First-principles data

We ran r²SCAN+rVV10 on BaSbSe₂F (P1̄) and found that its elastic constant (C24) is 1.0 GPa, its elastic constant (C25) is 1.3 GPa, its elastic constant (C26) is -0.2 GPa, its elastic constant (C34) is 1.5 GPa, its elastic constant (C35) is 8.0 GPa and its elastic constant (C36) is 0.2 GPa.

When Nb₂CuSi₂ (C2/m) is calculated with DFT-r2SCAN, the elastic constant (C11) is 303 GPa, the elastic constant (C12) is 149 GPa, the elastic constant (C13) is 116 GPa, the elastic constant (C22) is 300 GPa, the elastic constant (C23) is 153 GPa and the elastic constant (C33) is 336 GPa.

When SrCa2In2Ge (Cmcm) is calculated with DFT-r2SCAN, the elastic constant (C44) is 29.1 GPa, the elastic constant (C55) is 33.8 GPa and the elastic constant (C66) is 18.7 GPa.

When CaFe2O4-type NaTi₂O₄ is calculated with r²SCAN+U, the elastic constant (C44) is 90.9 GPa, the elastic constant (C55) is 77.4 GPa and the elastic constant (C66) is 77.0 GPa.